When orthorhombic Ba2CuO3 (100) [#71] (9.4 Å thin film) is calculated with DFT-r2SCAN, the average nearest-neighbour interatomic distance is 2.138 Å, the z_max − z_min of the slab's atomic positions is 7.466 Å and the minimum atomic pair distance r_min is 1.923 Å. We ran DFT-r2SCAN on the (110) surface of pyrite-type MgTe2 [Pa-3] (9.9 Å film) and found that its average nearest-neighbour interatomic distance is 2.810 Å, its z_max − z_min of the slab's atomic positions is 9.960 Å and its minimum atomic pair distance r_min is 2.757 Å. When the (001) surface of SrCa2Ir [Cmcm] (18.4 Å film) is calculated with DFT-r2SCAN, the average nearest-neighbour interatomic distance is 2.969 Å, the z_max − z_min of the slab's atomic positions is 17.38 Å and the minimum atomic pair distance r_min is 2.870 Å. We ran DFT-PBEsol on monoclinic SrLaAgSe3 (001) [#11] (9.7 Å thin film) and found that its average nearest-neighbour interatomic distance is 2.807 Å, its z_max − z_min of the slab's atomic positions is 6.955 Å and its minimum atomic pair distance r_min is 2.616 Å. When rhombohedral Hf2C (11-20) [#166] (6.5 Å thin film) is calculated with DFT-r2SCAN, the average nearest-neighbour interatomic distance is 2.171 Å, the z_max − z_min of the slab's atomic positions is 4.881 Å and the minimum atomic pair distance r_min is 2.125 Å. When tetragonal MgHg2Zn2Se5 (100) [#119] (8.3 Å thin film) is calculated with DFT-HSE06, the average nearest-neighbour interatomic distance is 2.496 Å, the z_max − z_min of the slab's atomic positions is 7.004 Å and the minimum atomic pair distance r_min is 2.410 Å. When the (110) surface of full-Heusler TiMn2Ge [Fm-3m] (6.1 Å film) is calculated with DFT-PBEsol (remark: doubtful), the average nearest-neighbour interatomic distance is 2.466 Å, the z_max − z_min of the slab's atomic positions is 4.265 Å and the minimum atomic pair distance r_min is 2.432 Å. We ran DFT-r2SCAN on orthorhombic Sc3FeC4 (010) [#71] (6.5 Å thin film) and found that its average nearest-neighbour interatomic distance is 1.802 Å, its z_max − z_min of the slab's atomic positions is 5.492 Å and its minimum atomic pair distance r_min is 1.336 Å. We ran DFT-r2SCAN on monoclinic TiSnS4 (001) [#14] (9.1 Å thin film) and found that its average nearest-neighbour interatomic distance is 2.336 Å, its z_max − z_min of the slab's atomic positions is 9.238 Å and its minimum atomic pair distance r_min is 2.059 Å. When the (100) surface of CaSn4Se6 [Cmm2] (8.7 Å film) is calculated with DFT-PBEsol, the average nearest-neighbour interatomic distance is 2.773 Å, the z_max − z_min of the slab's atomic positions is 6.748 Å and the minimum atomic pair distance r_min is 2.663 Å. When orthorhombic NbPt2 (110) [#71] (6.8 Å thin film) is calculated with DFT-r2SCAN, the average nearest-neighbour interatomic distance is 2.678 Å, the z_max − z_min of the slab's atomic positions is 4.638 Å and the minimum atomic pair distance r_min is 2.676 Å. We ran DFT-r2SCAN on orthorhombic PtNiCu3 (010) [#44] (5.3 Å thin film) and found that its average nearest-neighbour interatomic distance is 2.479 Å, its z_max − z_min of the slab's atomic positions is 3.750 Å and its minimum atomic pair distance r_min is 2.447 Å. We ran DFT-r2SCAN on hexagonal Y6PdBi2 (10-10) [#189] (21.7 Å thin film) and found that its average nearest-neighbour interatomic distance is 3.074 Å, its z_max − z_min of the slab's atomic positions is 20.09 Å and its minimum atomic pair distance r_min is 2.826 Å. We ran DFT-r2SCAN on cubic PbTe2 (001) [#205] (11.4 Å thin film) and found that its average nearest-neighbour interatomic distance is 2.882 Å, its z_max − z_min of the slab's atomic positions is 8.926 Å and its minimum atomic pair distance r_min is 2.746 Å. When the (110) surface of Rh2CoAl [Fm-3m] (6.3 Å film) is calculated with DFT-r2SCAN, the average nearest-neighbour interatomic distance is 2.528 Å, the z_max − z_min of the slab's atomic positions is 4.260 Å and the minimum atomic pair distance r_min is 2.486 Å. We ran DFT-PBEsol on orthorhombic Rh3Ni (110) [#47] (8.6 Å thin film) and found that its average nearest-neighbour interatomic distance is 2.567 Å, its z_max − z_min of the slab's atomic positions is 6.380 Å and its minimum atomic pair distance r_min is 2.549 Å. When a (100) film of Y8Ti (thickness ≈ 10 Å, indexed as {110} in the underlying cubic cell, Sc substituted for the outermost Y) is calculated with DFT-PBEsol, the average nearest-neighbour interatomic distance is 3.168 Å, the thickness t measured between outermost atomic centres is 8.097 Å and the distance from a substituted site to the nearest host atom in the film is 3.044 Å. When the (110) surface of Ir4Rh5Ni [P4/mmm] (5.7 Å film) is calculated with DFT-r2SCAN, the average nearest-neighbour interatomic distance is 2.598 Å, the z_max − z_min of the slab's atomic positions is 3.704 Å and the minimum atomic pair distance r_min is 2.469 Å. We ran DFT-r2SCAN on tetragonal RuIr (110) [#141] (9.4 Å thin film) and found that its average nearest-neighbour interatomic distance is 2.618 Å, its z_max − z_min of the slab's atomic positions is 7.855 Å and its minimum atomic pair distance r_min is 2.593 Å. We ran DFT-PBEsol on the (11-20) surface of InAlSe2 [R3m] (9.3 Å film) and found that its average nearest-neighbour interatomic distance is 2.545 Å, its z_max − z_min of the slab's atomic positions is 8.074 Å and its minimum atomic pair distance r_min is 2.372 Å. When monoclinic YSc2N3 (100) [#11] (11.3 Å thin film) is calculated with DFT-HSE06, the average nearest-neighbour interatomic distance is 2.146 Å, the z_max − z_min of the slab's atomic positions is 10.06 Å and the minimum atomic pair distance r_min is 1.983 Å. When a (110) film of LaCN2F (about 13 Å thick (on the ordered crystal's own axes), with Cl for the outermost F) is calculated with DFT-PBEsol, the average nearest-neighbour interatomic distance is 1.712 Å, the thickness t measured between outermost atomic centres is 13.28 Å and the distance from a substituted site to the nearest host atom in the film is 2.791 Å. We ran DFT-r2SCAN on trigonal Mg2PbF6 (10-11) [#162] (10.3 Å thin film) and found that its average nearest-neighbour interatomic distance is 1.996 Å, its z_max − z_min of the slab's atomic positions is 9.044 Å and its minimum atomic pair distance r_min is 1.902 Å. When orthorhombic Cd2ZnSe3 (110) [#36] (12.3 Å thin film) is calculated with DFT-HSE06, the average nearest-neighbour interatomic distance is 2.521 Å, the z_max − z_min of the slab's atomic positions is 11.63 Å and the minimum atomic pair distance r_min is 2.358 Å. We ran DFT-r2SCAN on the (010) surface of LaSc2Ga4 [Immm] (8.3 Å film) and found that its average nearest-neighbour interatomic distance is 2.655 Å, its z_max − z_min of the slab's atomic positions is 6.239 Å and its minimum atomic pair distance r_min is 2.446 Å. When monoclinic LiPrO2 (001) [#14] (5.5 Å thin film) is calculated with DFT-PBEsol, the average nearest-neighbour interatomic distance is 1.942 Å, the z_max − z_min of the slab's atomic positions is 4.691 Å and the minimum atomic pair distance r_min is 1.834 Å. We ran r²SCAN+rVV10 on a sheet of tetragonal FeMoO4Cl [#129] (2-layer slab) (remark: not the ground state) and found that its average nearest-neighbour interatomic distance is 1.850 Å, its thickness t measured between outermost atomic centres is 12.76 Å and its mean interlayer d-spacing is 5.386 Å. We ran DFT-HSE06 on rhombohedral Cd3Zn2S2Te3 (11-20) [#160] (4.3 Å thin film) and found that its average nearest-neighbour interatomic distance is 2.503 Å, its z_max − z_min of the slab's atomic positions is 3.134 Å and its minimum atomic pair distance r_min is 2.262 Å. When cubic HfPdCuIn (110) [#216] (6.8 Å thin film) is calculated with DFT-r2SCAN, the average nearest-neighbour interatomic distance is 2.740 Å, the z_max − z_min of the slab's atomic positions is 4.811 Å and the minimum atomic pair distance r_min is 2.702 Å. We ran DFT-r2SCAN on tetragonal Hf4TiC5 (100) [#87] (14.4 Å thin film) and found that its average nearest-neighbour interatomic distance is 2.202 Å, its z_max − z_min of the slab's atomic positions is 13.78 Å and its minimum atomic pair distance r_min is 2.060 Å. We ran DFT-PBEsol on tetragonal In4AlP4As (100) [#119] (6.2 Å thin film) and found that its average nearest-neighbour interatomic distance is 2.495 Å, its z_max − z_min of the slab's atomic positions is 4.825 Å and its minimum atomic pair distance r_min is 2.358 Å. When tetragonal Mg2Pd (101) [#140] (4.2 Å thin film) is calculated with DFT-r2SCAN, the average nearest-neighbour interatomic distance is 2.605 Å, the z_max − z_min of the slab's atomic positions is 2.665 Å and the minimum atomic pair distance r_min is 2.580 Å.